Si: silicon with 1 C and 2 H added, structure fe4f3f by PBEsol -> E_rel (start = 0) -0.38 eV